optB86b-vdW on r2SCAN geometries run on Mo2N in I41/amd, Fe_i migration finished: magnetic moment of Fe at the transition state = 0 μB